Computed values

Within rSCAN, CdI2-type ZrTe₂ (+1.6% [11̄00] uniaxial strain, lateral dimensions fixed) is found to have a density of states within about 0.2 eV of the Fermi level of 0.219 states/eV per atom and a mean Fermi velocity of 3.686 10⁵ m/s.
Pb₃SnS₄ (space group Pmn2₁, No. 31) was studied in r2SCAN meta-GGA, where its volume equals 26.6 Å³/atom.
RuCoNi₂Si₈ (space group R3̄m, No. 166) (under 12 GPa pressure) was studied in r2SCAN+rVV10+SOC, where its density of states within about 0.4 eV of the Fermi level equals 0.224 states/eV per atom.
Within r2SCAN+rVV10, Ti₂MoTe₆ (space group C2/m, No. 12) is found to have a net moment of 0.20 μB/atom.
Within HSE06+D3(BJ), C₄H₃BrN₂ (space group P2₁/c, No. 14) (under 1 GPa pressure) is found to have a theoretical smallest direct gap of 4.502 eV.
La2TiN2S2 (space group I4/mmm) was studied in SCAN+rVV10 (remark: doubtful), where its mean electron mass equals 0.28 m_e.
Within PET-OMAD-S (machine-learned potential), Ta2Si6C7Ge (space group R3m) is found to have a volume of 12.3 Å³/atom.
Within rev-vdW-DF2, Te2O3F2 (space group P-1) (+3.6% uniaxial strain along [100], other dimensions held) is found to have a median energy of the optical transitions of 6.335 eV, an energy relative to the unstrained cell of 1.687 meV/atom and a uniaxial stress, positive in tension of 1.507 GPa.
Within LDA+SOC, Bi₂RuNiO₆ (space group P4/mmm, No. 123) is found to have a net moment of 0.18 μB/atom.
Within HSE06+D3, Xe (space group Im3̄m, No. 229) (under +3.6% shear between [001] and [110]) is found to have a mean electron mass of 0.46 m_e.
Within DFT-LDA, Nb3B4 (space group Immm) is found to have a density of states within about 0.2 eV of the Fermi level of 0.297 states/eV per atom.
Pd₃Au₂Al (space group Cmmm, No. 65) ((001) biaxial strain, ε = -3%) was studied in r2SCAN meta-GGA, where its lattice constant a equals 4.045 Å, its lattice constant b equals 12.11 Å, its lattice constant c equals 7.530 Å, its density equals 13.33 g/cm³, its mean distance to the nearest neighbour equals 2.683 Å and its shortest distance from Pd to its first shell of neighbours equals 2.630 Å.